{"compound": "NaBaAgSnTe3S", "space_group": "P1", "method": "DFT (r2SCAN)", "calculated energy gap [eV]": 1.20}
{"compound": "indium gallium aluminum phosphide InGaAlP3", "space_group": "Cm", "system": "lattice fixed to that of InGaAlAs3", "method": "DFT (r2SCAN)", "calculated energy gap [eV]": 1.39}
{"compound": "barium titanium oxide Ba3Ti2O7", "space_group": "Fmm2", "system": "-1.5% axial strain in the [010] direction", "method": "hybrid DFT (HSE06)", "calculated energy gap [eV]": 3.94}
{"compound": "Ge7C", "space_group": "Amm2", "method": "r2SCAN+D3(BJ)", "calculated energy gap [eV]": 0.00}
{"compound": "W3MoO8", "space_group": "Pmm2", "method": "r2SCAN+D3(BJ)", "calculated energy gap [eV]": 0.81}
{"compound": "gadolinium gallium carbide Gd3GaC", "space_group": "Pm-3m", "method": "hybrid DFT (HSE06)", "calculated energy gap [eV]": 0.00}
{"compound": "ruthenium palladium arsenide RuPdAs", "space_group": "P4/nmm", "method": "DFT (PBEsol)", "calculated energy gap [eV]": 0.00}
{"compound": "K2TiBr4Cl2", "space_group": "I4/mmm", "method": "DFT (r2SCAN)", "calculated energy gap [eV]": 1.71}
{"compound": "intermetallic MgScAg4", "space_group": "F-43m", "method": "DFT-LDA", "calculated energy gap [eV]": 0.00}
{"compound": "ordered CuAl0.5Ga0.5S2", "space_group": "I-4", "method": "DFT-LDA", "calculated energy gap [eV]": 1.25}
{"compound": "ordered In0.5Ga0.5P", "space_group": "P3m1", "system": "pressurized to 1 GPa", "experiment": "In0.5Ga0.5P (alloy, F-43m) at ambient pressure: band gap 1.85 eV (direct)", "method": "GW (G0W0 from PBE)", "calculated energy gap [eV]": 1.34}
{"compound": "barium gold indium germanide BaAuInGe2", "space_group": "I-4m2", "method": "hybrid DFT (HSE06)", "calculated energy gap [eV]": 0.00}